Computed values

Task: estimate the r²SCAN result for Mn₃CdGe₂ (space group P6/mmm, hexagonal).
Answer: polycrystalline shear wave velocity 2.550 km/s and θD^el 324.9 K

Task: estimate the r²SCAN result for the (110) facet of Ti₂RuRh (space group Fm3̄m, cubic) (6.5-Å-thick slab).
Answer: average nearest-neighbor distance 2.600 Å, film thickness measured between the outermost atomic centers 4.432 Å and shortest nearest-neighbor distance 2.527 Å